crystal; symmetry; case; functional; result
BaPdGeSi2; I4mm; neutral Pd monovacancy, 45-atom cell; r2SCAN+SOC; electronic DOS in a window of about ±0.4 eV centered on the Fermi energy 0.352 states/eV per atom
TiTaV2O6; R3; W-for-vanadium substitution (site 1 of 2), 1 in 8; GGA-PBEsol; "electronic DOS in a window of about ±0.4 eV centered on the Fermi energy 0.488 states/eV per atom; electron spin polarization in an energy window around EF 25.65 %; total spin moment ms of the cell 13.47 Bohr magnetons; maximum local spin moment 1.436 Bohr magnetons"
Zr5Te4; I4/m; Ta-for-Zr substitution (12-fold site), 4% Ta; GGA-PBEsol; electronic DOS in a window of about ±0.4 eV centered on the Fermi energy 0.609 states/eV per atom
Mg3Y3AgCuZn; P-6; neutral Y vacancy, 27-atom cell; HISS; electronic DOS in a window of about ±0.4 eV centered on the Fermi energy 0.642 states/eV per atom
hexagonal ditantalum nitride; P-31m; Se-for-N substitution (site 2 of 2), 1 in 9; r2SCAN+SOC; electronic DOS in a window of about ±0.4 eV centered on the Fermi energy 0.396 states/eV per atom
Ti6Ir7Al16; Fm-3m; -; HSE06 hybrid DFT; electronic DOS in a window of about ±0.4 eV centered on the Fermi energy 0.411 states/eV per atom
Zr10Ga3Bi3; P-62m; Ta-for-Zr substitution (next to 3 Bi, 3 Ga and 2 Zr), 5% Ta; HSE06 hybrid DFT; electronic DOS in a window of about ±0.4 eV centered on the Fermi energy 0.440 states/eV per atom
Y3Fe8Ni; R-3m; neutral Ni-on-Fe antisite (7-fold site), 36-atom cell; HSE06 hybrid DFT; "electronic DOS in a window of about ±0.4 eV centered on the Fermi energy 0.430 states/eV per atom; electron spin polarization in an energy window around EF -32.09 %; total spin moment ms of the cell 55.68 Bohr magnetons; maximum local spin moment 2.954 Bohr magnetons"
AgZn2Ga; R3m; -; r2SCAN meta-GGA; electronic DOS in a window of about ±0.4 eV centered on the Fermi energy 0.269 states/eV per atom
MoAl4; Cm; Bi substituting for Al (site 1 of 7), 2.08% Bi; optPBE-vdW; electronic DOS in a window of about ±0.4 eV centered on the Fermi energy 0.299 states/eV per atom
Pd3In; P6_3/mmc; -; r2SCAN meta-GGA; electronic DOS in a window of about ±0.4 eV centered on the Fermi energy 0.738 states/eV per atom
dinickel boride; I4/mcm; In-for-B substitution, 1 in 8; HSEsol; electronic DOS in a window of about ±0.4 eV centered on the Fermi energy 0.378 states/eV per atom